Calculated properties

Crystal & System & Method & Remark & Result \\
\hline
the reaction MoCp2Cl2* → MoCpCl2* + (Cp)* on Mo(110) precovered with 9.1 NH per nm² & 1.75 nm² cell & rev-vdW-DF2 & this method missed its lab check on clean surfaces' barriers; the layer rearranges into a higher form than its reference, and a lower one may exist; an adsorbed state may be short-lived; the layer has a lower arrangement that the search missed; only an estimate, as no saddle converged & ETS − EIS, with the adsorbed reactant as initial state 0.75 eV \\
elementary step cyclo[CCCH₂CHCCHCHCH]* → cyclo[CCCHCHCCHCHCH]* + H* on the Rh(100) surface & - & RPBE//rev-vdW-DF2 & - & ETS − EIS, with the adsorbed reactant as initial state 1.12 eV \\
decomposition of surface-bound SiH₂I₂ to surface-bound SiHI₂ and H on Si-terminated IrSi(011) (b < a < c) bearing an F precoverage of 5.1 per nm² & supercell area of 1.57 nm² & rev-vdW-DF2 & this method missed its lab check on clean surfaces' barriers; it may split as it lands; the saddle is mainly another motion than the bond's breaking & ETS − EIS, with the adsorbed reactant as initial state 0.10 eV \\
the reaction SiH2I2* → SiHI2* + H* on Si-terminated MnP-type RhSi(011) (axes b < a < c) precovered with 4.4 CH2CHCH2 per nm² & 1.58 nm² cell & optB88-vdW//rev-vdW-DF2 & the same calculation in rev-vdW-DF2 missed its lab check on clean surfaces' barriers; the barrier may be too low, as DFT didn't follow the whole path & ETS − EIS, with the adsorbed reactant as initial state 1.37 eV; transition-state level on the energy profile, with the gas-phase reactant as zero 0.73 eV \\
the reaction RuO4* → RuO3* + O* on Ru/Si-terminated CsCl-type RuSi(110) precovered with 6.2 Cl per nm² & 0.97 nm² cell & RPBE//rev-vdW-DF2 & the surface itself rearranges; the layer rearranges into a higher form than its reference, and a lower one may exist; the saddle has no imaginary mode on a rigid slab; the search may have missed a lower arrangement of the layer & ETS − EIS, with the adsorbed reactant as initial state 0.02 eV \\
CH₃N* → CH₃* + N* step on Al-terminated D0₂₃-ZrAl₃(110) & - & RPBE//rev-vdW-DF2 & - & ETS − EIS, with the adsorbed reactant as initial state 1.62 eV \\
CH₃CH₂I* → CH₃CHI* + H* on acac-precovered Ir(111) (3.1 acac/nm²) & 1.61 nm² cell, acac: acetylacetonate & optB88-vdW//rev-vdW-DF2 & the same calculation in rev-vdW-DF2 missed its lab check on clean surfaces' barriers; the layer has a lower arrangement that the search missed; the layer rearranges into a higher form than its reference, and a lower one may exist; the search may have missed a lower arrangement of the layer & ETS − EIS, with the adsorbed reactant as initial state 2.19 eV; transition-state level on the energy profile, with the gas-phase reactant as zero 1.68 eV \\
reaction C2H6* → 2 CH3* on Mo/Si-terminated tetragonal MoSi2(110) & - & r²SCAN+rVV10//rev-vdW-DF2 & the same calculation in rev-vdW-DF2 missed its lab check & ETS − EIS, with the adsorbed reactant as initial state 2.80 eV; transition-state level on the energy profile, with the gas-phase reactant as zero 2.40 eV \\